DFT results

ZrNb2C3 [Immm] by DFT (r2SCAN) => interband ε2 (0.5 eV) 42, interband ε2 (0.75 eV) 25, interband ε2 (1 eV) 14, interband ε2 (1.25 eV) 11, interband ε2 (1.5 eV) 9.2, interband ε2 (2 eV) 7.2
Al(NH3)2F3 [C2/m] by r²SCAN+rVV10 => energy above hull 3 meV/atom, cohesive energy 4.10 eV/atom, density 2.14 g/cm³
P2S7 [P-1] by r²SCAN+rVV10 => mean Bader charge (P) 1.61 e, mean Bader charge (S) -0.46 e
Sn2SeS [Pmc21] by r²SCAN+rVV10 => energy above hull 5 meV/atom, cohesive energy 3.67 eV/atom, density 5.57 g/cm³, formation energy with spin-orbit coupling -0.485 eV/atom
Sr2Zn15Al2 [R-3m] by DFT (r2SCAN) => width of hyperbolic range 0.00 eV, mean interband ε2 from 800 to 2500 nm 64
Sr3Cu2O4I2 [I4/mmm] by r²SCAN+U+rVV10 => sizes of spin moments (with spin-orbit coupling, Cu) 0.56 μB
W5RuIr6 [Immm], recoil-free γ-ray resonance absorption by iridium-193 by DFT (r2SCAN) => mean isomer shift against Ir metal 0.77 mm/s
Cs3SrNp2O9 [P3m1] by r²SCAN+U => electrons per atom (filled shells, Cs 5p) 5.9, band centre from the valence band top (filled shells, Cs 5p) -6.25 eV, electrons per atom (filled shells, Np 6d) 1.7, band centre from the valence band top (filled shells, Np 6d) -2.92 eV, electrons per atom (filled shells, Np 5f) 3.5, band centre from the valence band top (filled shells, Np 5f) -1.61 eV